First-principles data

compound, symmetry, system, theory, remark, ⁶⁹Ga isotropic hyperfine coupling [MHz], anisotropic part (A∥ − a_iso)/2 of the ⁶⁹Ga hyperfine interaction [MHz]
GaN, -, "In replacing Ga complexed with a missing N atom, charge +2, spin 1/2, about Cs symmetry, nucleus: Ga with 4 N at 1.94 to 1.95 Å, 3.29 Å from the atom with the most spin, mean of 2 alike", DD-PBE0 on HSE06 geometries, "rough, as it's sensitive to the k-mesh; the isotropic part lacks core polarization", 18.1, 1.76
beta-Ga₂O₃, "C2/m, monoclinic", "Al replacing Ga complexed with Ti replacing Ga, charge 0, spin 1/2, on the Ga site with 6 O at a mean 2.00 Å and the Ga site with 6 O at a mean 2.00 Å, about C1 symmetry, nucleus: Ga with 4 O at 1.82 to 1.86 Å, 3.33 Å from the atom with the most spin", hybrid DFT (HSE06), "rough, as it's sensitive to the k-mesh; the isotropic part lacks core polarization", 40.8, 1.31